Simulation summary

According to DFT-PBEsol, HfW2Mo3N6 (P-3m1) ((11-20) plane strained biaxially by +2.25%) has a (11-20) out-of-plane strain of -1.530 %.
At the DFT-PBE level, InCrO3 (R3c) ((11-20) plane strained biaxially by +2%) shows a (11-20) out-of-plane strain of -1.709 %.
At the DFT (LDA) level, Cd6S3SeTe2 (P3m1) ((11-20) plane strained biaxially by +2%) shows a (11-20) out-of-plane strain of -2.115 %.
According to DFT-PBE, Os (P63/mmc) ((11-20) plane strained biaxially by +2%) has a (11-20) out-of-plane strain of -1.042 %.
According to DFT-PBEsol, In2GaAlO6 (R3) (+1% biaxial strain in the (11-20) plane) has a (11-20) out-of-plane strain of -0.845 %.
According to DFT-PBE, Ga3Al2InN3P3 (P31m) ((11-20) plane strained biaxially by +3%) has a (11-20) out-of-plane strain of -1.898 %.
At the DFT-r2SCAN level, HgZn3Te4 (P3m1) ((11-20) plane strained biaxially by -1.5%) shows a (11-20) out-of-plane strain of 1.337 %.
According to DFT-PBEsol, W2MoO9 (P-3m1) ((11-20) plane strained biaxially by +2.4%) has a (11-20) out-of-plane strain of -1.837 %.